DFT results

r²SCAN run on Y3Rh2Pt (P4/mmm) finished: interband part of Im ε(ω) at a photon energy of 0.5 eV = 68, interband part of Im ε(ω) at a photon energy of 0.75 eV = 52, interband part of Im ε(ω) at a photon energy of 1 eV = 25, interband part of Im ε(ω) at a photon energy of 1.25 eV = 18, interband part of Im ε(ω) at a photon energy of 1.5 eV = 14, interband part of Im ε(ω) at a photon energy of 2 eV = 9.1